Calculated properties

Compound & Symmetry & Case & Method & Calculated smallest direct gap [eV] \\
\hline
GaAl2P3 & Imm2 & -1% uniaxial strain along [100] & DFT (r2SCAN) & 2.166 \\